{"formula": "a-GaZnO (Ga:Zn = 2:1)", "case": "Ga atom (bonded to 4 O; 3.79 Å from the defect) at an O vacancy (charge +2; the missing O was bonded to 2 Ga and 1 Zn; nearest metals Zn at 2.2 Å, Ga at 2.7 Å, Ga at 3.3 Å, Ga at 3.5 Å and Zn at 3.5 Å)", "xc": "DFT-r2SCAN", "remark": "not checked against measurements; a learned potential made the glass; without the cell's charged background, about 0.2 eV higher per unit of positive charge; with the core hole its sign may differ", "Ga 1s binding energy shift in the initial-state approximation, relative to the Ga mean in the pristine film [eV]": 0.07, "initial-state Ga 1s core-level binding energy shift relative to the same atom in the defect-free structure [eV]": 0.45}
{"formula": "a-InGaO (In:Ga = 1:2)", "case": "Ga atom (bonded to 5 O; 2.91 Å from the defect) at an O vacancy holding two H (charge +2; as one H on metal and a hydroxyl; the missing O was bonded to 2 In and 1 Ga; nearest metals Ga at 1.9 Å, In at 2.3 Å, In at 2.4 Å, In at 3.4 Å and Ga at 3.5 Å)", "xc": "DFT-r2SCAN", "remark": "not checked against measurements; a learned potential made the glass; includes a lasting rearrangement of the glass; without the cell's charged background, about 0.2 eV higher per unit of positive charge; with the core hole its sign may differ", "Ga 1s binding energy shift in the initial-state approximation, relative to the Ga mean in the pristine film [eV]": 0.20, "initial-state Ga 1s core-level binding energy shift relative to the same atom in the defect-free structure [eV]": -0.04}
{"formula": "a-InGaZnO (In:Ga:Zn = 3:2:1)", "case": "Ga atom (bonded to 4 O; 3.07 Å from the defect) at an O vacancy holding one H (charge +1; as H on metal; the missing O was bonded to 2 In and 1 Ga; nearest metals In at 1.9 Å, In at 2.1 Å, Ga at 2.7 Å, Ga at 3.1 Å and Ga at 3.4 Å)", "xc": "DFT-r2SCAN", "remark": "not checked against measurements; a learned potential made the glass; without the cell's charged background, about 0.2 eV higher per unit of positive charge; with the core hole its sign may differ", "Ga 1s binding energy shift in the initial-state approximation, relative to the Ga mean in the pristine film [eV]": 0.15, "initial-state Ga 1s core-level binding energy shift relative to the same atom in the defect-free structure [eV]": 0.13}
{"formula": "a-GaZnO (Ga:Zn = 5:1)", "case": "Ga atom (with a share of the trapped electrons; neighbours O at 1.94, 1.96 and 1.99 Å; nearest metal Zn at 2.49 Å; 2.6 Å from the defect) at interstitial H (charge -1; as a hydroxyl; nearest metals Ga at 2.4 Å, Ga at 2.5 Å, Ga at 2.5 Å, Ga at 2.6 Å and Zn at 2.6 Å)", "xc": "DFT-r2SCAN", "remark": "not checked against measurements; a learned potential made the glass; metals trap two of the electrons; includes a lasting rearrangement of the glass; without the cell's charged background, about 0.2 eV higher per unit of positive charge; with the core hole its sign may differ", "Ga 1s binding energy shift in the initial-state approximation, relative to the Ga mean in the pristine film [eV]": 0.09, "initial-state Ga 1s core-level binding energy shift relative to the same atom in the defect-free structure [eV]": 0.28}
{"formula": "a-InGaO (In:Ga = 1:5)", "case": "Ga atom (neighbours O at 1.84, 1.85, 1.90 and 2.28 Å; H at 1.59 Å; nearest metal Ga at 2.99 Å; 1.59 Å from the defect) at an O vacancy holding one H (charge +1; as H on metal; the missing O was bonded to 3 Ga; nearest metals Ga at 1.8 Å, Ga at 2.0 Å, Ga at 2.1 Å, Ga at 3.1 Å and Ga at 3.6 Å)", "xc": "DFT-r2SCAN", "remark": "not checked against measurements; a learned potential made the glass; without the cell's charged background, about 0.2 eV higher per unit of positive charge; with the core hole its sign may differ", "Ga 1s binding energy shift in the initial-state approximation, relative to the Ga mean in the pristine film [eV]": -0.22, "initial-state Ga 1s core-level binding energy shift relative to the same atom in the defect-free structure [eV]": -0.13}
{"formula": "am-Ga2O3", "case": "Ga atom (bonded to 5 O; 3.61 Å from the defect) at an O vacancy with one H 3.0 Å away (charge -1; as H on metal; the missing O was bonded to 3 Ga; the metals nearest to the vacant site are Ga at 1.0 Å, Ga at 1.8 Å, Ga at 2.5 Å, Ga at 3.0 Å and Ga at 3.2 Å)", "xc": "DFT-r2SCAN", "remark": "not checked against measurements; a learned potential made the glass; metals trap two of the electrons; includes a lasting rearrangement of the glass; without the cell's charged background, about 0.2 eV higher per unit of positive charge; with the core hole its sign may differ", "Ga 1s binding energy shift in the initial-state approximation, relative to the Ga mean in the pristine film [eV]": -0.14, "initial-state Ga 1s core-level binding energy shift relative to the same atom in the defect-free structure [eV]": 0.09}